Within r²SCAN, Hf2Cr3Mn [R-3m] ([11-20] axis strained by +3.6%, remaining dimensions unchanged) (remark: without LO-TO splitting) is found to have a highest phonon wavenumber at q = 0 (without LO–TO splitting) of 325 cm^-1.
SrZrPd2 [P4/mmm] (-0.5% biaxial strain in the (001) plane) was studied in r²SCAN (remark: doubtful: the k-mesh, or the interpolation on it, may be too coarse), where its length of lattice vector c equals 7.452 Å, its crystallographic density D_x equals 7.402 g cm⁻³ and its (001) out-of-plane strain equals 0.419 %.
ordered Sn0.125Si0.875 [I-42m] ((001) biaxial strain, ε = -1%) was studied in r²SCAN, where its E_strain equals 2.251 meV atom⁻¹ and its avg. in-plane stress (+ = tension) equals -1.684 GPa.
ZrTaW8 [P-1] was studied in PET-MAD-S 1.6 (machine-learned potential), where its B_0 equals 209 GPa.
TaWMo2P4 [Amm2] was studied in PET-OMat-S (machine-learned potential), where its modulus of rigidity (Hill average) equals 134.5 GPa, its modulus of elasticity (Hill average) equals 332.1 GPa, its VRH Poisson's ratio equals 0.235, its longitudinal wave speed c_L in a polycrystal equals 6.399 km s⁻¹, its isotropic aggregate V_S equals 3.765 km s⁻¹ and its Debye temperature from elastic wave velocities equals 504.9 K.
Within GGA-PBEsol, Mn3FeNi2 [P4/mmm] (remark: doubtful: it relaxed to a cell whose proportions differ from the given one's by over 8%) is found to have a single-crystal elastic constant C13 of 155.7 GPa, a single-crystal elastic constant C33 of 234.7 GPa, a single-crystal elastic constant C44 of 131.6 GPa, a max. atomic spin moment m_s of 3.394 μB and a VRH Poisson's ratio of 0.321.
Within PET-OMat-S (machine-learned potential), NiGeO3 [R3c] (remark: not the ground state; without LO-TO splitting) is found to have a highest phonon wavenumber at q = 0 (without LO–TO splitting) of 679 cm^-1.
Within GGA-PBEsol, CuHg2GaTe2S2 [C2] is found to have a volume per atom of 25.7 A^3/atom.
Within HSE, B4NP2Sb [P3m1] is found to have a DOS within ~0.2 eV of E_F of 0.051 states/eV per atom, a single-crystal elastic constant C11 of -161.0 GPa, a single-crystal elastic constant C12 of 579.5 GPa, a single-crystal elastic constant C13 of 44.82 GPa, a single-crystal elastic constant C33 of 478.9 GPa and a single-crystal elastic constant C44 of 41.31 GPa.
Within BLYP, LaIrAu [P-6m2] is found to have a DOS within ~0.2 eV of E_F of 0.974 states/eV per atom and a mean carrier speed at the Fermi energy of 2.498 10⁵ m/s.
Lu2N [I41/amd] was studied in PET-OMat-S (machine-learned potential) (remark: without LO-TO splitting), where its highest phonon wavenumber at q = 0 (without LO–TO splitting) equals 340 cm^-1.
Within r²SCAN, NbO [Pm-3m] (+1% uniaxial strain along [111], other dimensions held) is found to have a DOS within ~0.2 eV of E_F of 0.337 states/eV per atom, an E_strain of 1.599 meV atom⁻¹ and a tension-positive uniaxial stress of 4.092 GPa.